{"compound": "MoSBr", "space_group": "F-43m", "system": "V_{Mo}[0]", "method": "DFT (r2SCAN)", "ΔM_tot per vacancy [μ_B]": 0.00}
{"compound": "gallium aluminum phosphide Ga3AlP4", "space_group": "I-42m", "system": "V_{Al}[0]", "method": "r2SCAN+rVV10", "ΔM_tot per vacancy [μ_B]": 2.99}
{"compound": "lanthanum niobium nitride LaNbN2", "space_group": "P6_3/mmc", "system": "V_{N}[0]", "method": "DFT (r2SCAN)", "ΔM_tot per vacancy [μ_B]": 0.00}
{"compound": "Ti3Sn7O20", "space_group": "Cmmm", "system": "neutral O vacancy", "method": "DFT (r2SCAN)", "ΔM_tot per vacancy [μ_B]": 0.00}
{"compound": "Sc6GeS5", "space_group": "C2/m", "system": "V_{S}[0]", "method": "DFT (r2SCAN)", "ΔM_tot per vacancy [μ_B]": 0.00}
{"compound": "Ti5ON4", "space_group": "Immm", "system": "V_{N}[0]", "method": "DFT (r2SCAN)", "ΔM_tot per vacancy [μ_B]": 0.00}
{"compound": "Mg5Pt3", "space_group": "C2/m", "system": "neutral Pt vacancy", "method": "DFT (r2SCAN)", "ΔM_tot per vacancy [μ_B]": 0.00}
{"compound": "Cd2B2O5", "space_group": "P-1", "system": "V_{O}[0]", "method": "DFT (r2SCAN)", "ΔM_tot per vacancy [μ_B]": 0.00}
{"compound": "intermetallic LaRhGa3", "space_group": "I4mm", "system": "V_{Ga}[0]", "method": "DFT (r2SCAN)", "ΔM_tot per vacancy [μ_B]": 0.00}
{"compound": "Li8CrO6", "space_group": "P63cm", "system": "neutral Li vacancy", "method": "DFT (r2SCAN)", "ΔM_tot per vacancy [μ_B]": 0.06}
{"compound": "bismuth copper platinum sulfide BiCuPtS2", "space_group": "Cmc2_1", "system": "V_{S}[0]", "method": "DFT (r2SCAN)", "ΔM_tot per vacancy [μ_B]": 0.00}
{"compound": "pyrochlore La2Hf2O7", "system": "V_{Hf}[0]", "method": "DFT (r2SCAN)", "ΔM_tot per vacancy [μ_B]": 0.00}
{"compound": "kesterite Ag2ZnSnTe4", "system": "V_{Te}[0]", "method": "r2SCAN+rVV10", "ΔM_tot per vacancy [μ_B]": 0.00}
{"compound": "intermetallic Tb3Pt4Ga4", "space_group": "Immm", "system": "V_{Tb}[0]", "method": "DFT (r2SCAN)", "remark": "4f moments left out", "ΔM_tot per vacancy [μ_B]": 0.00}
{"compound": "ZnIn2GeN4", "space_group": "I-42m", "system": "V_{N}[0]", "method": "DFT (r2SCAN)", "ΔM_tot per vacancy [μ_B]": 0.00}
{"compound": "CoSn(PO4)2", "space_group": "P21/m", "system": "neutral O vacancy", "method": "r2SCAN+U", "ΔM_tot per vacancy [μ_B]": 0.00}
{"compound": "cadmium zinc selenide CdZnSe2", "space_group": "P-4m2", "system": "V_{Zn}[0]", "method": "DFT (r2SCAN)", "ΔM_tot per vacancy [μ_B]": 0.00}
{"compound": "orthorhombic MgGeN2", "space_group": "Pna21", "system": "neutral N vacancy", "method": "r2SCANh", "ΔM_tot per vacancy [μ_B]": 1}
{"compound": "scandium indium nitride Sc7In3N2", "space_group": "Cmmm", "system": "V_{N}[0]", "method": "DFT (r2SCAN)", "ΔM_tot per vacancy [μ_B]": 1.24}
{"compound": "bismuth platinum oxide BiPt2O4", "space_group": "I4_1/a", "system": "V_{Bi}[0]", "method": "DFT (r2SCAN)", "ΔM_tot per vacancy [μ_B]": 0.00}
{"compound": "intermetallic LaPd2In2", "space_group": "P2_1/m", "system": "V_{In}[0]", "method": "DFT (r2SCAN)", "ΔM_tot per vacancy [μ_B]": 0.00}
{"compound": "weberite-type La3TaO7", "system": "V_{La}[0]", "method": "DFT (r2SCAN)", "ΔM_tot per vacancy [μ_B]": 1}
{"compound": "intermetallic Fe5Pd7", "space_group": "C2/m", "system": "V_{Fe}[0]", "method": "DFT (r2SCAN)", "ΔM_tot per vacancy [μ_B]": -2.95}
{"compound": "CrB-type ScGa", "system": "V_{Ga}[0]", "method": "DFT (r2SCAN)", "ΔM_tot per vacancy [μ_B]": 1.39}